Simulation summary

Task: estimate the r²SCAN-D4/SMD//B3LYP-D4 result for the aqueous cleavage of the Si-H bond of SiH(SiH3)2-H (a cluster model of silicon) by OH⁻ (3 further explicit waters, etchant at 1 mol/L, associative path) (remark: this method missed its lab check; in ωB97M-V/SMD it lies below a neighboring minimum, so is no barrier from that side).
Answer: Gibbs energy of the third transition state relative to the separated reactants (H transfer, 25 °C) 44.1 kJ/mol

Q: What does ωB97M-V/SMD//B3LYP-D4 give for the aqueous cleavage of the Si-O bond of Si(CH3)(OH)2-OH (a cluster model of a low-k organosilicate) by HF2⁻ (3 further explicit waters, etchant at 1 mol/L, associative path) (remark: this method missed its lab check)?
A: The Gibbs energy of the third transition state relative to the separated reactants (Si-O breaks, 25 °C) is 38.4 kJ/mol and the Gibbs energy of the product complex relative to the separated reactants (25 °C) is 2.6 kJ/mol.